Task: estimate the LDA result for a (100) slab of PdSn<sub>4</sub> (P4/nbm) (12.9 Å thin film).
Answer: calculated band gap 0.00 eV

Task: estimate the HSE result for LiSnAs (R-3m).
Answer: formation energy -0.41 eV/atom

Task: estimate the PBEsol+DMFT result for Nb5Si2P (Fmmm).
Answer: largest lasting moment of a d shell in the paramagnet 0.060 μB and largest instantaneous moment of a d shell 1.719 μB

Q: What does r²SCAN give for Nb<sub>8</sub>FeCo<sub>7</sub>Si<sub>8</sub> (P-4m2) (dopants on mutually distant sites)?
A: The net spin moment of the cell is 2 μB, the largest spin moment on one atom is 1.149 μB and the interaction energy of the pair (negative for attraction) is -0.145 eV.

Task: estimate the r²SCAN result for a neutral missing magnesium atom (v<sub>Mg</sub>) (site 1 of 3) in Mg<sub>5</sub>NiO<sub>6</sub> (C2/m) (36-site supercell).
Answer: net spin moment of the cell 4 μB and largest spin moment on one atom 1.395 μB

Q: What does MS1 give for a neutral missing lead atom (v<sub>Pb</sub>) in PbCdSn<sub>2</sub>Te<sub>4</sub> (P2/m) (32-atom host supercell, chemical potentials taken from the elemental phases) (remark: doubtful: it includes the strain energy of another functional's geometry)?
A: The formation energy is 1.21 eV.

Q: What does r2SCAN+SOC give for Zr substituting for Sr (14-fold site) in Sr5As3 (P63/mcm) (1 in 30)?
A: The density of states within about 0.4 eV of the Fermi level is 0.338 states/eV per atom.

Q: What does GGA-PBEsol give for a neutral missing manganese atom (v<sub>Mn</sub>) (4-fold site) in FeMn<sub>2</sub>S<sub>4</sub> (Cm) (28-atom host supercell, chemical potentials taken from the elemental phases)?
A: The formation energy is 0.84 eV.

Q: What does rVV10 give for a two-dimensional crystal of WO<sub>2</sub>Cl<sub>2</sub> (tungstyl chloride) (Cc) (layer count 2)?
A: The mean electron effective mass is 0.52 m_e.

Task: estimate the GFN1-xTB (tight binding) result for Ga<sub>3</sub>Al<sub>3</sub>P<sub>2</sub>As<sub>4</sub> (Pm).
Answer: bulk modulus 65 GPa

Q: What does SG4 give for substitutional strontium on the indium site (Sr<sub>In</sub>) in indium(II) telluride-II (1 of 16 replaced) (remark: doubtful: it includes the strain energy of another functional's geometry)?
A: The substitution energy is -1.97 eV.

Task: estimate the r²SCAN result for a (101) slab of ZrCr<sub>2</sub>Al<sub>4</sub> (I4/mmm) (11.8 Å thin film).
Answer: work function 4.56 eV